- AlB3P4 (P-43m), +3% uniaxial strain along [111]: LDA hole mass (harmonic mean over directions) 0.306 m_e, energy relative to the unstrained cell 9.947 meV/atom, uniaxial stress, positive in tension 8.117 GPa
- ordered W0.5Mo0.5SeTe (#187), (0001) in-plane biaxial strain of -2.4%: LDA hole mass (harmonic mean over directions) 0.476 m_e, energy relative to the unstrained cell 17.38 meV/atom, mean in-plane stress, positive in tension -5.435 GPa
- AlGa2In3N6 (#8), [001] axis strained uniaxially by +0.5%: GGA-PBE hole mass (harmonic mean over directions) 0.284 m_e
- ordered AgCl0.8Br0.2 (#139): PBE+D3(BJ) hole mass (harmonic mean over directions) 0.503 m_e
- SiTeO4 (#65): LDA (remark: doubtful: the gap is so narrow that the bands may be inverted) hole mass (harmonic mean over directions) 0.475 m_e
- phenacite-type germanium nitride, (0001) in-plane biaxial strain of +3%: GGA-PBEsol (remark: doubtful) hole mass (harmonic mean over directions) 2.411 m_e
- arsenic triiodide (#148), pressurized to 1 GPa: rev-vdW-DF2 hole mass (harmonic mean over directions) 0.791 m_e
- GeAl2O4 (#227): GGA-PBEsol (remark: doubtful) hole mass (harmonic mean over directions) 1.180 m_e
- SnSi5C6 (#156), (0001) in-plane biaxial strain of -2.4%: GGA-PBE hole mass (harmonic mean over directions) 0.611 m_e, energy relative to the unstrained cell 21.87 meV/atom, mean in-plane stress, positive in tension -13.31 GPa
- ordered Ge0.25Si0.75O2 (#5), (001) in-plane biaxial strain of +1%: r²SCAN hole mass (harmonic mean over directions) 2.378 m_e
- Al4PAs3 (Pmm2), +3% biaxial strain in the (001) plane, other dimensions held: LDA hole mass (harmonic mean over directions) 0.232 m_e
- Ba2In2O5 (Ima2), +2% uniaxial strain along [100]: LAK (remark: doubtful) hole mass (harmonic mean over directions) 0.724 m_e
- selenium (#152): SCAN (remark: doubtful: it relaxed to a cell whose proportions differ from the given one's by over 8%) hole mass (harmonic mean over directions) 0.454 m_e; vs lab value: hole mass 1.4 m_e (trigonal, density-of-states)
- Mo2SSe3 (P-3m1): r²SCAN+D3(BJ) hole mass (harmonic mean over directions) 0.998 m_e
- Ca4GeN4 (#14), (010) in-plane biaxial strain of +1.5%: GGA-PBEsol (remark: doubtful) hole mass (harmonic mean over directions) 1.090 m_e
- ordered Sn0.75Si0.25O2 (#47), (010) in-plane biaxial strain of +1%: AM05 hole mass (harmonic mean over directions) 1.977 m_e
- Al3As2Sb (I-4m2): GGA-PBE hole mass (harmonic mean over directions) 0.195 m_e, shear modulus (Hill average) 35.16 GPa, Young's modulus (Hill average) 88.29 GPa, elastic constant C11 114.0 GPa, elastic constant C12 23.22 GPa
- Rb4ZrSe4 (P-43m): GGA-PBE (remark: doubtful) hole mass (harmonic mean over directions) 5.113 m_e
- ordered AlAs0.875Sb0.125 (#6), under uniaxial strain of +2.4% in the [010] direction, other dimensions fixed: TPSS hole mass (harmonic mean over directions) 0.312 m_e
- ordered Sn0.5Ge0.5Se0.5S1.5 (#1): GGA-PBE (remark: doubtful) hole mass (harmonic mean over directions) 0.827 m_e
- GaInZnTe4 (#5), (001) in-plane biaxial strain of +1.5%: LAK hole mass (harmonic mean over directions) 0.271 m_e
- ordered TlCl0.5Br0.5 (#123): LDA hole mass (harmonic mean over directions) 0.286 m_e, shear modulus (Hill average) 13.49 GPa, Young's modulus (Hill average) 35.86 GPa, elastic constant C11 53.41 GPa, elastic constant C12 25.96 GPa
- ordered BaZr0.5Ti0.5O3 (#123), (001) plane strained biaxially by +3%, remaining dimensions unchanged: GGA-PBEsol (remark: doubtful) hole mass (harmonic mean over directions) 1.248 m_e, energy relative to the unstrained cell 27.59 meV/atom
- ZnMg2O3 (#164), under uniaxial strain of +1.6% in the [1-100] direction, other dimensions fixed: GLLB-SC hole mass (harmonic mean over directions) 1.328 m_e